In3Al2GaN6 in P31m; PET-OMat-S (machine-learned potential); longitudinal speed of sound in a polycrystal: 6.610 km/s; transverse speed of sound in a polycrystal: 3.713 km/s; elastic Debye temperature: 517.0 K
B3 aluminum monophosphide; GGA-PBEsol; longitudinal speed of sound in a polycrystal: 7.933 km/s; transverse speed of sound in a polycrystal: 4.406 km/s; elastic Debye temperature: 533.6 K; vs experiment: Debye temperature = 687 K (300 K)